Simulation summary

Crystal  Symmetry  Method  Elastic Debye temperature [K]
Cd₅Mg₂Te₇  Imm2, #44  r2SCAN  168.6
ZnCd₃S₃Te  R3m, #160  vdW-DF  195.2
InZnTi₂  P4/mmm, #123  HSE06  377.0
Zn₄SSe₂Te  R3m, #160  PBEsol  271.8
In₅P₂Sb₃  Imm2, #44  PBEsol  224.3
Zn₃STe₂  Imm2, #44  PBEsol  254.8
AgSc2AsSe2  I-4m2  LDA  133.9
Hg₃Zn₂STe₄  Cm, #8  PBEsol  169.9
ScCdAsSe  R3m, #160  LDA  156.4
BaAuH3  R3m  SG4  187.5
CaNaP  P6̄2m, #189  PBEsol  440.6
InPd₂Au  P4/mmm, #123  r2SCAN  275.3
Ba₂Te₂SeS₃  Fmm2, #42  PET-OMAD-S (machine-learned potential)  193.3
InScYN₃  I4mm, #107  PBEsol  589.5
Al₃TaTi₂  Pmmm, #47  HSE06  491.2
AlGaAsSb  Pmm2, #25  PBEsol  301.4